Calculated properties

Task: estimate the r²SCAN ΔSCF on r²SCAN+rVV10 geometries result for a surface Hf atom (bonded to 6 O, and to O of the adsorbate; 1.0 Å below the adsorbate-free surface's top heavy atom) beside the adsorbed product of the step O-Hf(C5H5)(NMe2)2* + H2O → O-Hf(C5H5)(NMe2)(OH)* + HNMe2 (earlier: HfCp(NMe2)3 binds at O-H and loses NMe2 as HNMe2) on hydroxylated monoclinic HfO2(001), with 7.6 bridging OH per nm² (coverage 0.95 per nm²) (remark: its lab check passed, but had no case like this; the product may have lower forms; less sure for a transition metal in a compound).
Answer: Hf 4f7/2 CLS relative to the substrate component 0.04 eV, Hf 4f7/2 initial-state shift vs. the substrate line -0.10 eV and screening component of the substrate-referenced hafnium 4f7/2 binding-energy shift 0.14 eV

Task: estimate the r2SCAN result for an In atom (bonded to 6 O; 2.80 Å from the defect) at an O vacancy with one H 2.5 Å away (charge -1; as H on metal; the missing O was bonded to 4 In; the metals nearest to the vacant site are In at 1.6 Å, In at 1.9 Å, In at 2.4 Å, In at 2.6 Å and Zn at 3.6 Å) in a-InZnO (In:Zn = 2:1) (remark: not checked against measurements; a learned potential made the glass; it may ionize in a larger cell; metals trap two of the electrons, and in HSE06 such forms are almost never as stable as charge +1; without the cell's charged background, about 0.2 eV higher per unit of positive charge; with the core hole its sign may differ).
Answer: initial-state chemical shift of the In 1s binding energy from its mean in the defect-free film -0.28 eV and defect-induced initial-state shift in the In 1s binding energy of the same atom -0.07 eV

Q: What does r²SCAN molecular dynamics give for the recoil ejection of Mo from the surface of (110)-oriented molybdenum with 14.3 × 10¹⁴ hydrogen atoms/cm² added to its bare surface (one trajectory following a 8.582 eV push of Mo directly away from the surface along its normal, 10 Mo-Mo and 3 Mo-H bonds holding it, 1.08 Å beneath the uppermost atom, 0.84 nm² cell at 0 K)?
A: The perpendicular kinetic energy E⊥ of Mo at 134.97 fs is 0.91 eV and the perpendicular kinetic energy E⊥ of Mo at 176.77 fs is 0.57 eV.

Q: What does rev-vdW-DF2 give for adsorbed CH2N on Sc–Si-terminated ScSi(010) (lattice constants ordered c < a < b)?
A: The net adsorbate charge (Bader partitioning of the electron density) is -0.80 e, the adsorbate-induced work function change, one adsorbate per 1.16 nm² is -0.03 eV and the highest harmonic vibrational frequency of the adsorbate is 2927 1/cm.

Task: estimate the r²SCAN with HSE06 band edges result for a Ru-for-Al substitution in indium aluminum phosphide (InAl3P4) [P-43m] (atomically ordered alloy, growth limit most favourable to defect formation, ruthenium and aluminum chemical potentials of -0.72 and -0.82 eV, respectively, measured from the elements) (remark: not checked against measurements).
Answer: ΔEf(q = +3) with the Fermi energy at the VBM 2.02 eV, ΔEf(q = +2) with the Fermi energy at the VBM 1.46 eV, ΔEf(q = +1) with the Fermi energy at the VBM 1.44 eV, ΔEf(q = 0) with the Fermi energy at the VBM 2.51 eV, ΔEf(q = -1) with the Fermi energy at the VBM 4.33 eV and ΔEf(q = -2) with the Fermi energy at the VBM 6.66 eV

Q: What does HSE06 give for C at an interstitial site in monoclinic Ga2O3 (charge +1, spin 1/2, about C1 symmetry, nucleus: Ga with 3 O at 1.82 to 1.86 Å and 1 C at 1.89 Å, 1.89 Å from the atom with the most spin) (remark: this charge is never the stable one)?
A: The net unpaired spin inside the atomic Voronoi polyhedron is 0.019 electrons, the s-orbital spin population in the atom's PAW sphere is -0.005 electrons, the spin-up minus spin-down p occupation in the atom's PAW sphere is 0.001 electrons and the d-orbital spin population in the atom's PAW sphere is 0.012 electrons.

Q: What does r2SCAN give for Be diffusion via vacancies in hafnium nitride (HfN) [Fm-3m] (substituting for N, as a complex with a vacant N site) (remark: not checked against measurements)?
A: The Eb(solute–vacancy), with Eb > 0 for attraction is 0.18 eV.

Q: What does PBEsol give for N at an interstitial site in bixbyite In2O3 (q = +3) (remark: rough, as an atom is too loosely held to be harmonic)?
A: The k_stretch(N–O) for the 2 nearest O neighbouring N or its starting site is 35.0 eV/Å² and the N–O stretching force constant for the 3rd to 4th nearest O among the neighbors of N and of its initial site is 1.4 eV/Å².

Task: estimate the HISS result for the Si vacancy complexed with a B-for-C substitution in 4H-SiC (Si_h–C_k site pair, total magnetization 2 μ_B (q = -1) and 1 μ_B (q = -2)) (remark: the same atoms are lower as another defect; such barriers missed their lab check, and real ones can be far lower).
Answer: non-radiative electron-capture barrier by Marcus theory, starting from charge state -1 0.15 eV

Q: What does DD-PBE0 on HSE06 geometries give for a Ni-for-La substitution in A-type La2O3 (charge +1, spin 2, about Cs symmetry, nucleus: La with 7 O at 2.35 to 2.79 Å, 3.93 Å from the atom with the most spin, mean of 2 alike) (remark: a lower, rearranged state exists)?
A: The net unpaired spin inside the atomic Voronoi polyhedron is 0.005 electrons.

Q: What does PBEsol at r²SCAN's lattice give for a Si-for-Zr substitution complexed with a Ge-for-Zr substitution in monoclinic ZrO2 [P2_1/c] (charge +1, C1 symmetry, local vibrational mode: the 3rd highest of 3) (remark: its lab check passed, but had no case like this; may lie within the host's longitudinal optical band)?
A: The ω_harm is 789 1/cm.

Q: What does harmonic transition-state theory on r²SCAN+rVV10//rev-vdW-DF2 give for the surface reaction Ta(CH3O)5(NH3)(a) → Ta(CH3O)5(NH2)(a) + H(a) on the N termination of ε-TaN(10-11) (remark: the same calculation in rev-vdW-DF2 missed its lab check on barriers; the barrier may be too low, as DFT didn't follow the whole path)?
A: The log10(kf/s⁻¹) at 200 °C is 1.5, the log10(kf/s⁻¹) at 300 °C is 3.4, the log10(kf/s⁻¹) at 400 °C is 4.8 and the log10 of the reverse rate constant in s⁻¹ at 300 °C, per site at unit coverages is -1.2.

Q: What does a mean-field microkinetic model on rev-vdW-DF2 (worse than guessing on published processes) give for NiAl thermal ALD (Ni(CH2CHCH2)Cp/purge/Al(CH3)3/purge) on Al-terminated NiAl(100) (doses: 10 Pa for 2 s then 100 Pa for 10 s, with 5 s purges) (remark: this model missed its lab check; growth from the precursor alone may be false; the precursor already loosens a ligand as it lands; the model has no sink for the precursor's carbon, so any that stays limits growth; saturation is unsure, as dense layers rebuild the surface; no growth of NiAl, with solid C favoured; that may be false, as this functional puts deposition too far uphill; not yet steady)?
A: The net growth per cycle (GPC) of Al at 200 °C is 0.014 atoms/nm², the net growth per cycle (GPC) of Ni at 200 °C is 0.014 atoms/nm², the net growth per cycle (GPC) of Al at 300 °C is 0.037 atoms/nm² and the net growth per cycle (GPC) of Ni at 300 °C is 0.00 atoms/nm².

Task: estimate the RPBE//r²SCAN+rVV10 result for the etch step *AsH + HF(g) → F (on 1 Ga) + *AsH-H (HF splitting its H-F bond; once the site has reacted with 1 HF) on bare In0.5Ga0.5As(110) slab (1.46 nm² surface cell) (remark: not checked against measurements; a lower path may exist; the alloy is an ordered stand-in).
Answer: activation energy from the adsorbed state 1.26 eV, transition-state energy relative to the separated reactants 0.67 eV and reverse barrier height 0.22 eV

Task: estimate the PBEsol ΔSCF on r²SCAN+rVV10 geometries result for a surface Ta atom (bonded to 10 Ta, and to W and 2 Cl of the adsorbate; level with the adsorbate-free surface's top heavy atom) beside the adsorbed product of the step WCl4* → WCl3* + Cl* (earlier: WCl5 dissociates at its bond to Cl) on pristine Ta(110) (at a coverage of 0.81/nm²) (remark: its lab check passed, but had no case like this; the product may have lower forms).
Answer: Ta 4f7/2 core-level binding energy relative to EF (calibrated against one experimental peak) 22.08 eV and Ta 4f7/2 CLS relative to the substrate component 0.52 eV

Q: What does G0W0@ωB97X-D3(BJ)//ωB97X-D3(BJ) give for gaseous ZrF(NMe2) (name: (dimethylamido)fluorozirconium) (remark: not checked against measurements; a ground state's spin is unsure)?
A: The EB of occupied level 7 (numbered from the HOMO, degenerate levels grouped) is 14.2 eV, the EB of occupied level 8 (numbered from the HOMO, degenerate levels grouped) is 14.3 eV, the EB of occupied level 9 (numbered from the HOMO, degenerate levels grouped) is 15.5 eV, the EB of occupied level 10 (numbered from the HOMO, degenerate levels grouped) is 15.8 eV, the EB of occupied level 11 (numbered from the HOMO, degenerate levels grouped) is 16.1 eV and the EB of occupied level 12 (numbered from the HOMO, degenerate levels grouped) is 20.2 eV.

Task: estimate the ωB97X-D3(BJ) result for the gas-phase silylation Sn(N(CH3)2)4 + SiH4 → Sn(N(CH3)2)3(SiH3) + HN(CH3)2.
Answer: ΔS‡(298 K, 1 bar) relative to separated reactants on the singlet surface -126.6 J/(mol K) and zero-point energy correction to the activation enthalpy from separated reactants (singlet pathway) 3.3 kJ mol⁻¹

Q: What does LDA give for a CuInP2S6-type monolayer of CuGaP2Se6 in its polar form (dipole pointing up, out-of-plane field D/ε0, positive pointing up, clamped ions) (remark: not checked against measurements)?
A: The out-of-plane electronic polarizability per unit area divided by ε_0 (slope of potential step vs. field) is 5.50 Å.

Q: What does r²SCAN-D4//ωB97X-D3(BJ) give for the gas-phase reaction Hf(MeCp)2(CH3)2 + cyclo[OSiH2OSiH2OSiH2] → Hf(OSiH2OSiH2OSiH2(cyclo[C(CH3)CHCHCHCH]))(MeCp)(CH3)2 (second reactant: a molecular model of a siloxane ring of three Si; surface modeled: silica) (remark: not checked against measurements)?
A: The enthalpy of reaction at 298 K is 52.5 kJ mol⁻¹.

Task: estimate the HSE06//r²SCAN+rVV10 result for the reaction O(surface) + Cl2(g) → 2 Cl(surface) + 1/2 O2(g) on initially bare α-quartz SiO2(0001), closed by siloxane bridges, after replacing 4.9 O per nm² by 2 Cl each (1.44 nm² cell) (remark: not checked against measurements; a rebuilt layer, which a real surface needn't reach).
Answer: average reaction energy from zero to this coverage 0.54 eV

Task: estimate the r²SCAN+rVV10 result for one Ne atom in non-crystalline GeSe2 (at the bottleneck of one simulation cell, centered 2.62 Å from the nearest atom of the unperturbed glass, shortest guest–host contact Ne···Se 2.84 Å) (remark: not checked against measurements; a learned potential made the glass).
Answer: Ea for permeation (highest transition state on the easiest route through the glass vs. the free gas) 0.31 eV, energy barrier for diffusion along the easiest path through the glass (highest point minus lowest-energy site) 0.44 eV and ΔZPE (permeation barrier) 0.02 eV

Task: estimate the r2SCAN result for Ca diffusion via vacancies in AuAl2 intermetallic [Fm-3m] (at an Al lattice site with a paired Al vacancy, rich limits bounded by the pure elements or by spontaneously forming vacancies, no competing compounds included) (remark: this method missed its lab check; may not be converged with the cell's size; diffusion in real samples may be far faster).
Answer: activation energy for diffusion including vacancy formation in the gold-rich limit 1.66 eV and activation energy for diffusion including vacancy formation in the aluminum-rich limit 2.38 eV

Q: What does r²SCAN+rVV10 give for one H2 molecule in amorphous Zr2Al2O7 (at one cell's lowest site, centred 2.38 Å from the nearest atom of the undisturbed glass, closest contact H to O 2.11 Å) (remark: not checked against measurements; a learned potential made the glass; for the intact gas, which may also react with the glass)?
A: The energy of solution from the gas phase (negative if energetically favourable) is 0.11 eV and the zero-point energy correction to the solution energy is 0.15 eV.

Task: estimate the r2SCAN result for an In atom (bonded to 5 O; 3.45 Å from the defect) at an O vacancy holding one H (charge +1; as H on metal; the missing O was bonded to 1 In and 3 Zn; nearest metals Zn at 1.9 Å, Zn at 2.0 Å, In at 2.3 Å, Zn at 2.6 Å and Zn at 3.4 Å) in a-InZnO (In:Zn = 1:2) (remark: not checked against measurements; a learned potential made the glass; without the cell's charged background, about 0.2 eV higher per unit of positive charge; with the core hole its sign may differ).
Answer: initial-state chemical shift of the In 1s binding energy from its mean in the defect-free film 0.58 eV and defect-induced initial-state shift in the In 1s binding energy of the same atom -0.04 eV

Task: estimate the DD-r²SCAN result for Sb interstitial migration in rutile SnO2 (path: the lowest for long-range travel along one line, charge +3) (remark: not checked against measurements).
Answer: lowest principal component of the activation elastic dipole tensor, transition state minus the orientation average of the ground state (positive if the crystal expands) -24.0 eV, middle principal value of the elastic dipole difference between the transition state and the orientational average of the ground state, positive for expansion 7.4 eV and max. principal value of the migration dipole tensor, transition state minus orientational average of the ground state (> 0 for expansion) 10.8 eV

Task: estimate the G0W0@ωB97X-D3(BJ)//ωB97X-D3(BJ) result for gaseous Ca(allyl)2 (name: bis(allyl)calcium) (remark: not checked against measurements).
Answer: EB of occupied level 8 (numbered from the HOMO, degenerate levels grouped) 18.2 eV, EB of occupied level 9 (numbered from the HOMO, degenerate levels grouped) 21.2 eV and EB of occupied level 10 (numbered from the HOMO, degenerate levels grouped) 24.7 eV

Task: estimate the r2SCAN result for a Te-for-O substitution in alpha-Al2O3 (spin state with total moment 0 μB for defect charge +6 and 1 μB for defect charge +5) (remark: it has rearranged away from the named sites; the same atoms are lower as another defect; an unsure charge correction; such values missed their lab check).
Answer: relaxation energy in charge state +6, from the equilibrium geometry of charge state +5 1.33 eV, Huang–Rhys factor S for relaxation in charge state +6 from the geometry of charge state +5 35, 1D effective phonon energy ħΩ, charge +6, +6/+5 CCD 30 meV, relaxation energy in charge state +5, from the equilibrium geometry of charge state +6 1.87 eV, Huang–Rhys factor S for relaxation in charge state +5 from the geometry of charge state +6 56 and 1D effective phonon energy ħΩ, charge +5, +6/+5 CCD 28 meV

Task: estimate the LAK on r²SCAN geometries result for an H atom (neighbours In at 1.89 Å (which has 5 O), In at 2.02 Å (5 O), In at 2.18 Å (5 O); nearest O at 2.53 and 2.58 Å) at an O vacancy holding one H (charge +1; as H on metal; the missing O was bonded to 3 In and 1 Ga; nearest metals In at 2.2 Å, In at 2.2 Å, In at 2.2 Å, Ga at 2.3 Å and Ga at 4.0 Å) in a-InGaO (In:Ga = 2:1) (remark: such values missed their lab check, which had only other elements; a learned potential made the glass; the sign means little, as η is near 1).
Answer: ²H quadrupole coupling constant C_Q -0.037 MHz and ηQ 0.89

Q: What does ωB97M-V//r²SCAN+rVV10 give for the reaction C2H5* + H* → C2H6(g) (recombinative desorption) at two top atoms that face each other across a trough (Al-C2H5 and As-H) on otherwise clean AlAs(110) surface (1.36 nm² surface cell) (remark: not checked against measurements)?
A: The energy of reaction to the separated products is -0.38 eV, the E_rxn, adsorbed final state, no desorption is -0.74 eV and the desorption energy of the volatile product is 0.35 eV.

Q: What does r2SCAN give for F at an interstitial site complexed with a Sc-for-Ga substitution in gallium nitride (GaN) (spin state with total moment 0 μB for defect charge +1 and 1 μB for defect charge 0) (remark: the same atoms are lower as another defect; one charge is never the lowest (negative U); one vibration describes it poorly; one charge would lose its carrier to a band; from an extrapolated curve; such values missed their lab check)?
A: The Huang–Rhys factor S for relaxation in charge state +1 from the geometry of charge state 0 is 45 and the Huang–Rhys factor S for relaxation in charge state 0 from the geometry of charge state +1 is 100.

Q: What does harmonic transition-state theory on rev-vdW-DF2 give for the reaction Cu(hfac)* → Cu* + hfac* on Al/Cu-terminated θ-CuAl2(101) (hfac: hexafluoroacetylacetonate) (remark: this method missed its lab check on barriers; the surface itself rearranges; the saddle has no imaginary mode on a rigid slab; the barrier may be far too high, as the path may not begin at the reactant's lowest pose)?
A: The log10 of the reverse rate constant in s⁻¹ at 300 °C, per site at unit coverages is 8.2.

Q: What does harmonic transition-state theory on rev-vdW-DF2 give for the bond scission of adsorbed Ni(PF3)3 that gives Ni(PF3)2* and PF3* on the Al-terminated (10-11) surface of Ni2Al3 (remark: this method missed its lab check on barriers; an adsorbate has partly split; no saddle was found on the path)?
A: The log10 of the reverse rate constant in s⁻¹ at 300 °C, per site at unit coverages is -4.8.